Simulation summary

r²SCAN gives the (0001) surface of Ti8Ga2C4Sb3 [R3m] a vacuum work function of 4.88 eV.
r²SCAN predicts that the (11-24) surface of CaAl3 [P63/mmc] has a vacuum work function of 3.58 eV.